DFT results

Calculations on an O atom (bonded to 2 Ga and 1 Zn; 2.85 Å from the defect) at an O vacancy holding one H (charge -1; as H on metal; the missing O was bonded to 2 Ga and 1 Zn; nearest metals Ga at 2.0 Å, Ga at 2.2 Å, In at 2.6 Å, Zn at 2.6 Å and Ga at 3.3 Å) in reduced-density amorphous InGaZnO4 (ρ = 5.24 g cm⁻³) with LAK on r²SCAN geometries (remark: such values missed their lab check; a learned potential made the glass; it may ionize in a larger cell; metals trap two of the electrons, and in HSE06 such forms are almost never as stable as charge +1) yield an oxygen-17 quadrupolar coupling C_Q of -4.50 MHz.

With RPBE//rev-vdW-DF2, we obtain for the dissociation of adsorbed CHOH into adsorbed HCO and H on Ni/Si-terminated NiSi(010) (b < a < c setting) (remark: not checked against measurements) a reaction energy relative to isolated adsorbed species, without coadsorbate interactions of -0.68 eV.

With GGA-PBEsol, we obtain for Ca at the Mg position (CaMg) in periclase (magnesium oxide) (neutral) a Ca self-force constant (same in all directions) of 17.2 eV/Å².

Calculations on t-phase Hf0.5Zr0.5O2 (space group P42/nmc) with 6.25 cation% Si (clamped to the polar phase's (001) plane at +1% biaxial strain, in its own lowest orientation, one quasi-random Hf15Zr15Si2O64 cell) with r²SCAN+rVV10 (remark: this method missed its lab check; the tetragonal cell is distorted, and is tetragonal only on average; linear only in small fields) yield a mean static relative permittivity at constant strain of 30.6, an out-of-plane static permittivity at fixed strain, fourfold axis in plane of 36.3, a lowest eigenvalue of the clamped static dielectric tensor of 19.3, an intermediate principal low-frequency dielectric constant at constant strain, ionic plus electronic of 28.9 and an ε_max^S (static, largest principal value) of 43.7.

With LAK ΔSCF on r²SCAN geometries, we obtain for an O atom (bonded to 3 Hf at 2.15 to 2.21 Å and 1 Ti at 2.21 Å; 2.2 Å into the amorphous HfO2 from the electrode's outer plane) in a stack of amorphous HfO2 capacitor with TiN(001) electrodes (remark: atoms' shifts narrowly missed their lab check; one small model of the interface; the stack has a lower, rebuilt form; the shift's zero is unsure by a few tenths of an eV) an O 1s XPS chemical shift referenced to the average binding energy of amorphous HfO2 sites 3 to 5.5 Å from the metal of 0.07 eV.

With r²SCAN+rVV10 on rescaled rev-vdW-DF2 geometries, we obtain for substitutional Ru on one Si site 0.6 Å below the Si-terminated C54-TiSi2(111) surface (axes a < b < c, Ru relaxes off the site) (remark: the same calculation in rev-vdW-DF2 missed its lab check on pure metals; the clean surface is partly reconstructed; metastable, as a structure with a displaced host atom lies lower) a substitutional formation energy E_form (Ru supplied by solid ruthenium, Si removed to solid silicon) of 0.98 eV and a ΔE_seg (this site minus the equivalent site at 4.4 Å depth) of -0.06 eV.

With PBE0-D3(BJ)//ωB97X-D3(BJ), we obtain for gas-phase abstraction from Si(OCH3)4 by atomic hydrogen to form Si(OCH2)(OCH3)3 and H2 a ΔrH(298 K) of -24.9 kJ mol⁻¹.

With r²SCAN+rVV10, we obtain for the reaction H* + H* → H2(g) (recombinative desorption) at the two atoms of one dimer (Ge-H and Ge-H) on strained Ge(001)-2x1:H (+1.5% in-plane, negative for compression) (2.64 nm² cell) (remark: not checked against measurements) an E_rxn to fully separated products of 1.40 eV, a reaction energy with products still adsorbed of 1.35 eV and a product desorption energy of 0.05 eV.